Calculated properties

formula  symmetry  system  method  remark  result
bixbyite In2O3  Ia-3  interstitial O next to interstitial O, charge 0, C1 symmetry  RPBE at r2SCAN's lattice  -  d_min(O–O) at the defect 1.496 Å; bond length O-O (the 2nd shortest at the defect) 1.499 Å
α-quartz SiO2  -  Ge_{Si}-O_{i}, q = +2, point group C1  DFT (r2SCAN)  -  O–O bond length at the defect 1.223 Å; total magnetic moment (spin contribution) 2 μB
pristine α-Al2O3(0001)  -  O atom (bonded to O and Al of the surface) of adsorbed atomic O, θ = 0.73 nm⁻²  r2SCAN+rVV10  -  O–O(surface) bond distance 1.53 Å; distance from adsorbate O to the bonded surface Al atom 1.77 Å; perpendicular height above the outermost heavy atom of the adsorbate-free substrate 1.3 Å
Ir(111) (clean surface)  -  O atom (bonded to 2 O, and to Ir of the surface) of intact adsorbed O3, θ = 0.98 nm⁻²  r2SCAN+rVV10  at best metastable, as a reacted form is lower  bonded O–O distance 1.45 Å; distance from adsorbate O to the bonded surface Ir atom 2.32 Å; perpendicular height above the outermost heavy atom of the adsorbate-free substrate 2.1 Å
H_fcc/Ru(0001) at θ_H = 1  -  O atom (bonded to O, and to Ru of the surface) of intact adsorbed O2, θ = 0.99 nm⁻²  r2SCAN+rVV10  at best metastable, as a reacted form is lower; a bond of the surface opens  bonded O–O distance 1.40 Å; distance from adsorbate O to the bonded surface Ru atom 2.02 Å; perpendicular height above the outermost heavy atom of the adsorbate-free substrate 1.9 Å
monoclinic ZrO2  P21/c  Ti on Zr's site next to interstitial O, charge 0, C1 symmetry  PBEsol at r2SCAN's lattice  the structure may be metastable in r2SCAN  O–O bond length at the defect 1.462 Å
monoclinic HfO2  P21/c  Ti on Hf's site next to interstitial O, charge 0, at a 3-fold site of O, C1 symmetry  RPBE at r2SCAN's lattice  -  O–O bond length at the defect 1.494 Å
Cu(111) (clean surface)  -  O atom (bonded to O, and to 2 Cu of the surface; one of 2 alike) of intact adsorbed O2, θ = 1.14 nm⁻²  r2SCAN+rVV10  -  bonded O–O distance 1.50 Å; shortest O(adsorbate)–Cu(surface) bond length 1.91 Å; longest O–Cu(surf) bond length 2.08 Å; perpendicular height above the outermost heavy atom of the adsorbate-free substrate 1.5 Å
bare Rh(111)  -  O atom (bonded to 2 O, and to Rh of the surface) of intact adsorbed O3, coverage 1.01 per nm²  r2SCAN+rVV10  at best metastable, as a reacted form is lower  bonded O–O distance 1.45 Å; distance from adsorbate O to the bonded surface Rh atom 2.16 Å; perpendicular height above the outermost heavy atom of the adsorbate-free substrate 2.0 Å
HfZrO4  Pc  Si on Hf's site next to interstitial O, polar orthorhombic phase, Hf and Zr in alternate (001) planes, charge 0, C1 symmetry  PBEsol at r2SCAN's lattice  the structure may be metastable in r2SCAN  O–O bond length at the defect 1.429 Å; ⟨d(Si–O)⟩ over 3 O neighbors of the defect Si 1.784 Å
β-Ga2O3  -  point defect O_{i}, net charge 0, oxygen site of coordination number 3, defect symmetry C1  HSE06 at r2SCAN's lattice  -  O–O bond length at the defect 1.415 Å
TiN(111), with a full layer of O in the places of the next N, and H on one O in three  -  O atom (in HO2; bonded to O, and to Ti of the surface) of reacted O2 (turned into HO2 (with H from the slab, on Ti)), coverage 1.08 per nm²  r2SCAN+rVV10  an idealized termination; other products may be lower  bonded O–O distance 1.47 Å; distance from adsorbate O to the bonded surface Ti atom 1.87 Å; perpendicular height above the outermost heavy atom of the adsorbate-free substrate 2.4 Å
InGaZnO4  P2/m  interstitial O, Ga and Zn ordered in rows, charge 0, C1 but nearly Cs symmetry  HSE06 at r2SCAN's lattice  -  O–O bond length at the defect 1.418 Å
wurtzite ZnO  -  point defect O_{i}, charge state 0, C1 symmetry, close to Cs  PBEsol at r2SCAN's lattice  -  O–O bond length at the defect 1.460 Å
clean C54-TiSi2(001) slab  -  O atom (bonded to O, and to Si of the surface) of intact adsorbed O2, θ = 0.64 nm⁻²  r2SCAN+rVV10  the thin slab distorts; the surface is metastable, as it has a lower form; at best metastable, as a reacted form is lower  bonded O–O distance 1.45 Å; distance from adsorbate O to the bonded surface Si atom 1.73 Å; perpendicular height above the outermost heavy atom of the adsorbate-free substrate 1.7 Å